First-principles data

LAK on r2SCAN geometries run on a-In-Ga-O (cation ratio In:Ga = 3:1), Ga atom (bonded to 5 O; to 4 O without the defect; 3.73 Å from the defect) at an O vacancy (charge 0; the missing O was bonded to 3 In and 1 Ga; nearest metals Ga at 1.5 Å, In at 1.8 Å, In at 2.4 Å, In at 3.3 Å and Ga at 3.3 Å) (remark: such values missed their lab check; a learned potential made the glass) finished: ⁷¹Ga quadrupole coupling constant (C_Q) = -21.6 MHz